Computed values

When MnPtCoGe (No. 216) is calculated with MACE-MPA-0 (machine-learned potential), the average volume per atom is 13.7 Å3/atom.